First-principles data

When [Cu(C2H6O7P2)(H2O)]⁻ in aqueous solution (distorted T-shaped, singlet, ligand bound by 2 phosphoryl O, protonated at alcohol O and phosphoryl O ×2; ligand, in any protonation state: 1-hydroxyethane-1,1-diphosphonate) is calculated with B3LYP-D4/C-PCM with no outer waters, the shortest bond length from Cu to the ligand's phosphoryl O is 1.923 Å, the longest bond length from Cu to the ligand's phosphoryl O is 2.261 Å and the d(Cu–OH2) is 1.979 angstrom.